DFT results

r2SCAN+rVV10 predicts that Cu_4 cluster on Si(100)-(2×1) with H on both dimer atoms, one apiece (lowest form found, unreacted with the surface) (remark: this method missed its lab check; rests on an intact structure that is metastable against reacting with the surface; the flat form isn't level) has an E_form per atom (vs. bulk metal) of 1.35 eV, an average energy per atom needed to remove all atoms of the cluster from the surface to vacuum as free atoms of 2.78 eV and an energy to split into supported clusters of 2 and 2 atoms of 0.95 eV. RPBE predicts that Pd6 cluster adsorbed on clean TiN(100) (lowest form found, unreacted with the surface) (remark: the same calculation in r2SCAN+rVV10 missed its lab check; a larger cell may hold a lower, longer shape; this method wrongly makes the bulk metal magnetic) has an E_form per atom (vs. bulk metal) of 0.65 eV. r2SCAN+rVV10 predicts that Rh_3 cluster on low-cristobalite SiO₂(101) with 4.9 single silanol groups per square nanometre (lowest form found, unreacted with the surface) (remark: this method missed its lab check; rests on an intact structure that is metastable against reacting with the surface) has an E_form per atom (vs. bulk metal) of 3.31 eV and an average energy per atom needed to remove all atoms of the cluster from the surface to vacuum as free atoms of 2.48 eV. r2SCAN+rVV10 predicts that Pd_5/m-HfO₂(1̄11) (clean surface) (lowest form found, unreacted with the surface) (remark: this method missed its lab check; this method wrongly makes the bulk metal magnetic) has an E_form per atom (vs. bulk metal) of 1.34 eV. DFT-PBEsol predicts that a 5-atom Ta cluster on a free monolayer of MoS2, with one top S in 16 missing (lowest form found, unreacted with the surface) (remark: the same calculation in r2SCAN+rVV10 missed its lab check; rests on an intact structure that is metastable against reacting with the surface) has an E_form per atom (vs. bulk metal) of 2.28 eV and an average energy per atom needed to remove all atoms of the cluster from the surface to vacuum as free atoms of 6.65 eV.